{"formula": "the gas-phase reaction Ru(EtCp)Me(CO)2 + NH3 → Ru(EtCp)(NH2)(CO)2 + CH4", "xc": "ωB97M-V//PBE0-D3(BJ)", "remark": "not checked against measurements", "molar enthalpy of reaction, Δ_rH_m, at 298 K [kJ/mol]": 15.2, "ΔG (298 K, 1 bar) [kJ/mol]": 16, "ΔG (500 K, 1 bar) [kJ/mol]": 17, "ΔG (700 K, 1 bar) [kJ/mol]": 19}
{"formula": "the gas-phase reaction Co(EtCp)2 → Co + [CH3][CH2][C]1[CH][CH][CH][CH]1[CH]1[CH][CH][CH][C]1[CH2][CH3]", "xc": "r2SCAN+rVV10//PBE0-D3(BJ)", "remark": "not checked against measurements; a ground state's spin is unsure", "298 K enthalpy of reaction [kJ/mol]": 491.1}
{"formula": "the gas-phase reaction Cd(NEt2)2 → Cd(NHEt)(NEt2) + C2H4", "xc": "ωB97M(2)//PBE0-D3(BJ)", "remark": "not checked against measurements", "molar enthalpy of reaction, Δ_rH_m, at 298 K [kJ/mol]": 85.8}
{"formula": "gas-phase reaction Ru(EtCp)2 + C6H5OH → Ru(OC6H5)(EtCp) + EtCpH", "case": "second reactant: a molecular model of a phenolic hydroxyl; surface modeled: an oxidised carbon mask, or a resist; EtCpH: 1-ethylcyclopentadiene", "xc": "r2SCAN-D4//ωB97X-D3(BJ)", "remark": "not checked against measurements; the new group bends back onto the metal, which a surface may not allow", "H(products) − H(reactants) at 298 K [kJ/mol]": 206.9}
{"formula": "gas-phase reaction Sb(NEt2)3 + H2O → Sb(NEt2)2(OH) + HNEt2", "xc": "CCSD(T)//PBE0-D3(BJ)", "remark": "not checked against measurements", "molar enthalpy of reaction, Δ_rH_m, at 298 K [kJ/mol]": -23.4}
{"formula": "gas-phase reaction cyclo[CH(CH2CH3)CH2CH2CH2CH2CH2] → cyclo[CH(CH2CH3)CH2CH2CH2CHCH] + H2", "xc": "r2SCAN+rVV10//PBE0-D3(BJ)", "remark": "not checked against measurements", "298 K enthalpy of reaction [kJ/mol]": 124.0}
{"formula": "gas-phase reaction Al(CH3CH(CH2)CH3)F2 → Al(CH3CH(CH2)CH3)F + F", "xc": "r2SCAN+rVV10//PBE0-D3(BJ)", "remark": "not checked against measurements", "298 K enthalpy of reaction [kJ/mol]": 652.3}
{"formula": "gas-phase reaction WHBr3 → WBr2 + HBr", "xc": "ωB97M(2)//PBE0-D3(BJ)", "remark": "not checked against measurements; a ground state's spin is unsure", "molar enthalpy of reaction, Δ_rH_m, at 298 K [kJ/mol]": 284.0}
{"formula": "gas-phase reaction C6H6 → cyclo[CCHCHCHCHCH] + H", "xc": "PBE0-D3(BJ)", "298 K enthalpy of reaction [kJ/mol]": 457.0, "reaction entropy ΔS at T = 298 K and p = 1 bar [J/(mol K)]": 135}
{"formula": "vapor-phase conversion of InCl3 and SiCl3 into InCl2 and SiCl4 by an abstraction mechanism", "xc": "PBE0-D3(BJ)//ωB97X-D3(BJ)", "H(products) − H(reactants) at 298 K [kJ/mol]": -95.9}
{"formula": "gas-phase oxidative addition Ir(MeCp) + NH3 → IrH(MeCp)(NH2)", "xc": "CCSD(T)//ωB97X-D3(BJ)", "remark": "the same calculation in ωB97M-V missed its lab check on transition metals' reaction enthalpies; strong spin-orbit coupling is left out", "H(products) − H(reactants) at 298 K [kJ/mol]": -315.6}
{"formula": "gas-phase reaction Si(CH3)3(NHSi(CH3)3) + SiH3NHSiH3 → Si(CH3)3(N(SiH3)2) + Si(CH3)3(NH2)", "case": "second reactant: a molecular model of an imide bridge; surface modeled: silicon nitride", "xc": "PBE0-D3(BJ)//ωB97X-D3(BJ)", "remark": "not checked against measurements", "H(products) − H(reactants) at 298 K [kJ/mol]": -4.6}